* a free-standing (-111) film of 6 cation layers cut from monoclinic (P21/c) HfO2, bare, doped with 1 La for Hf and 1 F for O per 44 Å² cell, dopants in the second cation layer: PBEsol on r2SCAN+rVV10 geometries (remark: not checked against measurements) solution energy (taking up hexagonal La2O3 and HF and giving off monoclinic HfO2 and H2O) 0.179 eV per La, E_vac offset change vs. undoped film (dopant-side face − far face) 0.44 eV
* free-standing (-111) slab of monoclinic (P21/c) Hf0.5Zr0.5O2 with 6 cation layers, Hf and Zr in alternate planes, bare, doped with 1 La for Hf and 1 interstitial H per 44 Å² cell, dopants in the outermost cation layer: one-shot HSE06 on r2SCAN+rVV10 orbitals and geometries (remark: not checked against measurements) doping reaction energy (reactants: H2O and hexagonal La2O3, by-product: monoclinic HfO2) -1.762 eV per La
* a free-standing (-111) film of 6 cation layers cut from monoclinic (P21/c) ZrO2, bare, doped with 2 La for Zr and 1 O vacancy per 44 Å² cell, dopants in the outermost cation layer: one-shot HSE06 on r2SCAN+rVV10 orbitals and geometries (remark: not checked against measurements) La dopant formation energy with hexagonal La2O3 as source and monoclinic ZrO2 as sink -0.559 eV per La